Simulation summary

Task: estimate the r2SCAN+rVV10 result for a C atom (in C2H6Al; bonded to 3 H and Al; one of 2 alike) of reacted AlMe3 (split into C2H6AlBr (with Br from the slab, with no bond to the surface) and CH3 (on Si)) on Si(100)-(2×1):Br with Br–Si–Si–Br dimers (surface coverage 0.85 nm⁻²) (remark: other products may be lower).
Answer: C–H bond length 1.09 Å, C–Al bond length 1.94 Å and z coordinate relative to the highest non-hydrogen atom of the slab without adsorbate 3.1 Å

Task: estimate the r2SCAN+rVV10 result for a C atom (bonded to H, 2 C and Ru, and to W of the surface; one of 2 alike) of intact adsorbed RuCp2 on adsorbate-free W(110) (surface coverage 0.88 nm⁻²) (remark: partly dissociated, with a bond stretched by over 18%).
Answer: C–H bond length 1.09 Å, d_min(C–C) 1.52 Å, maximum bond distance r_max(C–C) 1.57 Å, C–Ru bond length 2.25 Å, r(C_ads–W_surf) 2.36 Å and z coordinate relative to the highest non-hydrogen atom of the slab without adsorbate 2.3 Å